First-principles data

1. Sr2Ca2Sb2Te in I4/mmm: MACE-MPA-0 (machine-learned potential) elastic constant C11 62.52 GPa, elastic constant C12 3.27 GPa, elastic constant C13 9.45 GPa, elastic constant C33 74.43 GPa, elastic constant C44 -5.77 GPa
2. PdCu2In2 in R-3m: PBEsol formation energy -0.14 eV per atom
3. La2Pd4P3 in I-4m2: HISS+SOC computed band gap 0.00 eV
4. Ge3C in Imm2: HSE06 computed band gap 0.00 eV
5. TiRu3Al5 in Imm2, at 2.5 gigapascals: r2SCAN density of states within about 0.2 eV of the Fermi level 0.395 states/eV per atom
6. Cs3Rb2CuBiSb in R3m, at 4 GPa: GLLB-SC computed smallest direct gap 2.796 eV
7. YFeIn in C2/m: PBEsol formation energy -0.24 eV per atom
8. Nb2C in P-3m1, +1% biaxial strain in the (11-20) plane: HSE06 computed band gap 0.00 eV [measured: unstrained NbC0.5 (alloy, orthorhombic): band gap = 0 eV (a metal, no gap)]
9. Al2S3 (dialuminum trisulfide) in I4_1md, constrained to the Al2Se3 lattice: MACE-MPA-0 (machine-learned potential) bulk modulus 18 GPa
10. HgBe4SSe4 in R3m: PBEsol volume 18.4 Å³ per atom
11. Mo3VTe8 in Pmm2: vdW-DF2 net magnetic moment 0.07 μB per atom
12. TiHg in P4/nmm: PBEsol net magnetic moment 0.13 μB per atom